DFT results

Cd$_2$La (Fd$\bar{3}$m, no. 227) by PBEsol => average volume per atom 24.9 Å³ per atom
Sc$_6$N$_3$SO$_2$ (C2/m, no. 12) by GAM => average volume per atom 12.7 Å³ per atom
ZrNbC2 (R-3m) by r2SCAN-L => E$_{form}$ -0.87 eV atom⁻¹
Y2LaNi (P4mm) by LDA => near-Fermi-level density of states (DOS, window half-width ≈ 0.2 eV) 1.483 states/eV per atom, ⟨v$_F$⟩ 2.595 10⁵ m/s
CuCoW$_2$ (Pmm2, no. 25) by PBEsol => near-Fermi-level density of states (DOS, window half-width ≈ 0.2 eV) 0.787 states/eV per atom, ⟨v$_F$⟩ 3.329 10⁵ m/s, direction-averaged Drude plasma frequency 4.852 eV, directionally averaged resistivity–mean free path product 8.501 10⁻¹⁶ Ω m²
AlIn$_4$As$_5$ (I$\bar{4}$m2, no. 119) by PET-OMAD-S (machine-learned potential) => Voigt–Reuss–Hill shear modulus 25.93 GPa, Hill Young's modulus E$_H$ 67.21 GPa, C$_{11}$ 96.04 GPa, C$_{12}$ 24.96 GPa, C$_{13}$ 44.08 GPa, C$_{33}$ 76.24 GPa
Hg$_4$Se$_2$STe (Pm, no. 6) by r2SCAN => E$_{form}$ -0.21 eV atom⁻¹
Ga2BAlN3As (Pm) by HSE06 => E$_{form}$ -0.57 eV atom⁻¹
Mn3Pd2 (P4/mmm) by PBEsol+DMFT (remark: not the ground state) => largest local d moment surviving at long times in the paramagnet 3.929 μB, largest equal-time local magnetic moment of any d shell 4.019 μB
InZr$_3$Hf$_2$ (P4/mmm, no. 123) by PET-OMat-S (machine-learned potential) => softest optical mode frequency at q = 0 (negative if unstable) 49.14 1/cm
CsGeFBr$_2$ (P2$_1$/m, no. 11) by WC => E$_{form}$ -1.64 eV atom⁻¹
MgZn3Se4 (R3m) by HSE06 => E$_{form}$ -1.00 eV atom⁻¹
Cd$_5$S$_2$Te$_3$ (Imm2, no. 44) by optB88-vdW (remark: doubtful: the gap is so narrow that the bands may be inverted) => directionally averaged hole effective mass (harmonic mean) 0.420 m_e
AuC$_2$N$_3$ (Cmcm, no. 63), +2.4% biaxial strain in the (001) plane by r2SCAN+rVV10 => average volume per atom 14.1 Å³ per atom
AlSc$_2$Y$_3$N$_6$ (Cmmm, no. 65) by PBEsol (remark: without LO-TO splitting) => highest optical phonon frequency at Γ 583 1/cm
CrNb$_5$ (Cmmm, no. 65) by OFR2 => near-Fermi-level density of states (DOS, window half-width ≈ 0.2 eV) 1.259 states/eV per atom
ScBiSbInO6 (R3), at 2 GPa by LDA => average volume per atom 13.4 Å³ per atom
RuScSr$_2$O$_6$ (Fm$\bar{3}$m, no. 225), on the lattice of Ba2ScRuO6 by HSEsol => computed band gap 1.78 eV
Sn$_6$STe$_5$ (P$\bar{3}$m1, no. 164) by LDA => softest optical mode frequency at q = 0 (negative if unstable) -42.95 1/cm
Cu2HgSnTe4 (I-42m), +2.25% shear strain between [110] and [001] by r2SCAN => softest optical mode frequency at q = 0 (negative if unstable) 36.18 1/cm
CoFe (Amm2, no. 38) by OFR2 => total magnetic moment per atom 1.97 μ_B/atom; vs measured: CoFe (CuZn type, Pm-3m): saturation moment per atom 2.35 μB (0 K, ordered state)
ScAlSn (Cmcm) by PBEsol => average volume per atom 20.7 Å³ per atom
HfRh2Fe (P4/mmm) by SCAN (remark: not the ground state) => total magnetic moment per atom 0.95 μ_B/atom
Ta5Cr (P-3m1) by SCAN => near-Fermi-level density of states (DOS, window half-width ≈ 0.2 eV) 1.146 states/eV per atom